Computed values

Ruddlesden-Popper Sr4Ru3O10 [#139]; DFT (r2SCAN); resistivity times mean free path along worst axis: 990 ×10⁻¹⁶ Ω m²; spin polarisation of current: -86 %
Sc5Sb2 [#63]; DFT (r2SCAN); electrons per atom (filled shells, Sc 3d): 1.9; band centre from the Fermi level (filled shells, Sc 3d): -1.37 eV; electrons per atom (filled shells, Sb 5s): 1.6; band centre from the Fermi level (filled shells, Sb 5s): -10.08 eV; electrons per atom (filled shells, Sb 5p): 4.1; band centre from the Fermi level (filled shells, Sb 5p): -3.34 eV
KAgZrTeSe2 [P21/m]; r2SCAN+rVV10; nearest neighbours (Ag–Se): 2.62 Å; nearest neighbours (Zr–Se): 2.73 Å; nearest neighbours (Ag–Te): 2.82 Å; nearest neighbours (K–Se): 3.26 Å
Sc2Ir5GaB2 [P4/mbm]; DFT (r2SCAN); formation energy: -0.91 eV/atom
WCo8 [#139]; DFT (r2SCAN); mean Bader basin volume (W): 14.0 Å³; mean Bader basin volume (Co): 10.9 Å³
ZnIn2F4 [#139]; DFT (r2SCAN); electron density of states mass: 1.2 m_e; effective density of conduction states at 300 K: 3.2e+19 per cm³; distance to the next conduction band: 0.71 eV; hole mass: 1.3 m_e; hole density of states mass: 4.7 m_e; effective density of valence states at 300 K: 2.6e+20 per cm³
TiCoRhSn [#216]; DFT (r2SCAN); states at Fermi level with spin-orbit coupling: 0.18 per eV per atom
Ag15P4S16Cl3 [#220]; DFT (r2SCAN); gap slope with pressure: 35.9 meV/GPa; calculated gap slope with log volume: -1.96 eV; calculated least direct gap slope with log volume: -2.63 eV; hydrostatic bulk modulus: 54.7 GPa